First-principles data

| Crystal | Symmetry | System | Functional | Remark | Result |
|---|---|---|---|---|---|
| Dy3InS6 | Pnnm | (100) surface, ending in S over half a plane of Dy, DyS and 2 S, from the bulk band edges | r2SCAN meta-GGA | 4f levels left out | E_vac − E_VBM 5.9 eV |
| trigonal Ba5Cr5O14 | P-3m1 | (10-10) surface plane, Ba2CrO2 termination above O | r2SCAN meta-GGA | - | local magnetic moment of the topmost Cr atoms 1.42 μ_B |
| cubic Mg3HgSe4 | P-43m | native selenium interstitial, growth conditions most conducive to defect formation | r²SCAN+rVV10 with HSE06 band edges | - | defect formation energy of the -2 charge state for EF at the valence band edge 6.81 eV |
| trigonal InSiTe3 | P-31m | neutral silicon monovacancy, Si-rich | r²SCAN+rVV10 | - | formation energy before geometry optimization 3.58 eV; total magnetic moment change ΔM 0.0 μ_B |
| alpha-Zn2V2O7 | - | native zinc interstitial, growth conditions most conducive to defect formation | r²SCAN with HSE06 band edges | further charges may be stable | energy of defect formation with the Fermi level at the gap centre -0.32 eV |
| half-Heusler HfRuSb | - | (110) surface plane, HfRuSb termination above HfRuSb | r2SCAN meta-GGA | - | work function φ 4.1 eV |
| monoclinic TiSi2O6 | C2/c | oxygen-site nitrogen, Wyckoff site 8f, x = 0.12, y = 0.07, z = 0.63 | r²SCAN with HSE06 band edges | further charges may be stable | (3+/2+) CTL above the VBM 1.37 eV; (3+/2+) CTL below the CBM 3.85 eV; (2+/0) CTL above the VBM 1.50 eV; (2+/0) CTL below the CBM 3.71 eV; (0/-) CTL above the VBM 2.42 eV; (0/-) CTL below the CBM 2.80 eV |
| Ge2TeSe | Pm | Pr on Ge's site, site 1a at 0 0 0, in the growth that favours it most | r²SCAN+rVV10 with HSE06 band edges | - | defect formation energy of the +1 charge state for EF at the valence band edge 1.33 eV; defect formation energy of the 0 charge state for EF at the valence band edge 1.53 eV |